Computed values

According to rev-vdW-DF2, the reaction Ru(CH2CHCH2)2(cod)* + O* → Ru(cyclo[CCH2CH2CHCHCH2CH2CH])(CH2CHCH2)2* + OH* on Ru(0001) (cod: 1,5-cyclooctadiene) (remark: this method missed its lab check) has a transition-state energy relative to the separately adsorbed reactants of 1.41 eV.

At the optB88-vdW//rev-vdW-DF2 level, the Langmuir–Hinshelwood step cyclo[C(CHCH₂)CHCHCHCHCH](a) + O(a) → cyclo[C(CHCH)CHCHCHCHCH](a) + OH(a) over Mo(110) (remark: the same calculation in rev-vdW-DF2 missed its lab check) shows a transition-state energy relative to the separately adsorbed reactants of 1.43 eV.

According to rev-vdW-DF2, the step *Rh(acac)3 + *O → *Rh(CH₃C(O)CHC(CH₂)O)(acac)2 + *OH on the (211) facet of rhodium (acac: acetylacetonate) (remark: this method missed its lab check) has a transition-state energy relative to the separately adsorbed reactants of 1.08 eV.

According to rev-vdW-DF2, the conversion of adsorbed Ir(CH₂CHCH₂)(CO)₃ and adsorbed oxygen into adsorbed Ir(CH₂CHCH₂)(CO)₂ and adsorbed CO₂ on Ir(211) (remark: this method missed its lab check; a lower path, on which other bonds change too, may exist; the barrier may be far too high, as the path may not begin at the reactant's lowest pose; only an estimate, as no saddle converged) has a transition-state energy relative to the separately adsorbed reactants of 1.76 eV.